## La₂Mn₂CGe₂ (C2/m, No. 12)
DFT-r2SCAN results
atomic volume: 18.8 A^3/atom